BaAu2AgZn2 [C2/m, monoclinic] / r²SCAN / D(E) averaged from about 0.4 eV below to about 0.4 eV above EF: 0.350 states/eV per atom / maximum zone-centre phonon frequency ω_max of the modelled cell: 169.3 cm^-1
GaSnSe [C2/m] / HISS / D(E) averaged from about 0.4 eV below to about 0.4 eV above EF: 0.182 states/eV per atom
ordered MnRu2Al1.5In1.5 [I4/mmm, tetragonal] / GGA-PBEsol / D(E) averaged from about 0.4 eV below to about 0.4 eV above EF: 0.644 states/eV per atom / spin polarization near the Fermi level: -25.74 % / Hill shear modulus: 63.71 GPa / VRH Young's modulus: 168.3 GPa / elastic modulus C11: 262.6 GPa / elastic modulus C12: 62.28 GPa
GdYIr3Ga [R3m] / PBEsol+SOC / D(E) averaged from about 0.4 eV below to about 0.4 eV above EF: 0.683 states/eV per atom / largest single-site spin moment (m_max): 6.747 Bohr magnetons / maximum absolute site-resolved orbital moment m_orb: 0.041 Bohr magnetons